Calculated properties

Q: What does a mean-field microkinetic model on rev-vdW-DF2 (worse than guessing on published processes) give for a thermal ALD process for MoSi2 with a MoCl5 dose, then a Si2H6 dose, on Mo/Si-terminated tetragonal MoSi2(110) (doses: 10 Pa for 2 s then 100 Pa for 10 s, with 5 s purges) (remark: this model missed its lab check; some by-products' volatility is assumed; by-products leave only because the model's crowding weakens their binding; self-limited growth; the amount may depend on the film's assumed reach)?
A: The net Mo growth per cycle (400 °C) is 3.5 atoms/nm² and the net Si growth per cycle (400 °C) is 7.1 atoms/nm².

Task: estimate the result of a mean-field microkinetic model on optB88-vdW//rev-vdW-DF2 (worse than guessing on published processes) for thermal ALD of Mo5Si3 on Si-terminated Mo5Si3(110) from MoO2Br2, then SiH3N(CH3)2 (doses: 10 Pa for 2 s then 100 Pa for 10 s, with 5 s purges) (remark: this model missed its lab check; some by-products' volatility is assumed; saturation is unsure, as dense layers rebuild the surface; no growth of Mo5Si3, with solid C favoured; that may be false, as this functional puts deposition too far uphill).
Answer: net Mo growth per cycle (200 °C) 0.00 atoms/nm², net Si growth per cycle (200 °C) 0.00 atoms/nm², net Mo growth per cycle (400 °C) 0.00 atoms/nm² and net Si growth per cycle (400 °C) 0.00 atoms/nm²

Task: estimate the result of a mean-field microkinetic model on RPBE//rev-vdW-DF2 (worse than guessing on published processes) for thermal Mo ALD on Mo(321) with [MoO2(acac)2] as precursor and H2 as co-reactant (doses: 10 Pa for 2 s then 100 Pa for 10 s, with 5 s purges, acac: acetylacetonate) (remark: this model missed its lab check; every site acts as a step edge in the model; the precursor already loosens a ligand as it lands; the model has no sink for the precursor's carbon, so any that stays limits growth; saturation is unsure, as dense layers rebuild the surface; no growth of Mo, with solid C favoured; that may be false, as this functional puts deposition too far uphill).
Answer: net Mo growth per cycle (200 °C) 0.00 atoms/nm²